Q: What does r2SCAN+U give for Mo7(PO4)6 (space group P-1)?
A: The G is 54 GPa and the Young's modulus is 142 GPa.

Q: What does r2SCAN+rVV10 give for Mg8Al11Sn8As27 (space group I-4)?
A: The G is 30 GPa and the Young's modulus is 77 GPa.

Q: What does r2SCAN+rVV10 give for As₂S₂Se (space group No. 12)?
A: The G is 17 GPa and the Young's modulus is 41 GPa.

Task: estimate the r²SCAN result for Ba3Ca3IrGa2 (space group P-62m).
Answer: G 10 GPa and Young's modulus 26 GPa

Task: estimate the PBEsol result for La₄MgNi (space group No. 216).
Answer: G 17 GPa and Young's modulus 44 GPa

Task: estimate the r2SCAN+rVV10 result for MgGaAlTe4 (space group I-4).
Answer: G 17 GPa and Young's modulus 43 GPa

Q: What does r2SCAN+rVV10 give for BeSiAs2 (space group Pmc21)?
A: The G is 63 GPa and the Young's modulus is 152 GPa.

Task: estimate the r²SCAN result for Cd3SnP2Se2 (space group P-4m2).
Answer: G 21 GPa and Young's modulus 57 GPa

Task: estimate the r²SCAN result for Ac3O3(BO3) (space group Cmc21).
Answer: G 24 GPa and Young's modulus 65 GPa

Task: estimate the r2SCAN+rVV10 result for As₅BaLa₇S₂Sb (space group No. 51).
Answer: G 40 GPa and Young's modulus 99 GPa

Task: estimate the r2SCAN+U+rVV10 result for Cu₂O₁₂Ti₅ (space group No. 2).
Answer: G 60 GPa and Young's modulus 162 GPa

Q: What does r²SCAN give for AsBC₃₉GeSi₃₈ (space group No. 1)?
A: The G is 199 GPa and the Young's modulus is 459 GPa.

Task: estimate the PBEsol result for N₁₆O₉WZr₁₅ (space group No. 146).
Answer: G 93 GPa and Young's modulus 242 GPa

Task: estimate the r2SCAN+rVV10 result for Be₄HgTe₅ (space group No. 21).
Answer: G 32 GPa and Young's modulus 80 GPa

Task: estimate the PBEsol result for B₂BaNi₂ (space group No. 63).
Answer: G 39 GPa and Young's modulus 103 GPa

Task: estimate the r2SCAN+rVV10 result for Ba₂HgSe₂ (space group No. 129).
Answer: G 15 GPa and Young's modulus 40 GPa

Task: estimate the r²SCAN result for AlBaKMoO₆ (space group No. 216).
Answer: G 104 GPa and Young's modulus 261 GPa

Q: What does r2SCAN+rVV10 give for YSc2Ge6SbTe12 (space group C2/m)?
A: The G is 26 GPa and the Young's modulus is 63 GPa.

Task: estimate the r²SCAN result for Pd₂Rb (space group No. 63).
Answer: G 20 GPa and Young's modulus 54 GPa

Q: What does r²SCAN give for Sb₂TiZnZr₄ (space group No. 140)?
A: The G is 63 GPa and the Young's modulus is 162 GPa.

Q: What does r²SCAN give for Hf₁₀N₂₀Y₉ (space group No. 2)?
A: The G is 151 GPa and the Young's modulus is 364 GPa.

Task: estimate the r2SCAN+U result for GeO₆Ti₂ (space group No. 12).
Answer: G 72 GPa and Young's modulus 193 GPa

Q: What does r²SCAN give for ThCr2Si2-type Co₂LaSi₂?
A: The G is 75 GPa and the Young's modulus is 184 GPa.

Q: What does r²SCAN give for CoLa₃O₁₂SrTi₃ (space group No. 1)?
A: The G is 81 GPa and the Young's modulus is 211 GPa.